{"formula": "MoAg", "sg": "P21/m", "case": "W on the Mo site (W_Mo), site fraction 1/16", "xc": "DFT-PBE", "remark": "doubtful: it includes the strain energy of another functional's geometry", "substitutional energy [eV]": 0.24}
{"formula": "CaIn2O4", "sg": "I41/amd", "case": "Sc on the Ca site (Sc_Ca), site fraction 1/4", "xc": "DFT-PBE", "remark": "doubtful: it includes the strain energy of another functional's geometry", "substitutional energy [eV]": -0.50}
{"formula": "Remeika phase La3Co4Sn13", "case": "In on the Sn site (In_Sn) (12-fold site), site fraction 1/26", "xc": "DFT-PBE", "remark": "doubtful: it includes the strain energy of another functional's geometry", "substitutional energy [eV]": 0.01}
{"formula": "cubic Laves phase HfMo2", "case": "Ti on the Hf site (Ti_Hf), site fraction 1/8", "xc": "DFT-r2SCAN", "remark": "doubtful: it includes the strain energy of another functional's geometry", "substitutional energy [eV]": 0.56}